Calculated properties

Formula; Symmetry; Functional; Result
β-NaFeO2-type lithium gallium disulfide; -; r2SCAN; "nearest-neighbour Ga–S distance 2.27 angstrom; nearest-neighbour Li–S distance 2.42 angstrom"
Ga2Al2As2O9; Pbam; r2SCAN; "nearest-neighbour Ga–O distance 1.77 angstrom; nearest-neighbour As–O distance 1.82 angstrom; nearest-neighbour Al–O distance 1.84 angstrom"